MgCN2 (R-3m) by GW (G0W0 from r2SCAN) => calculated electronic band gap 6.51 eV
Ti2Si3C5 (Imm2, orthorhombic) by DFT-r2SCAN => enthalpy of formation -0.27 eV per atom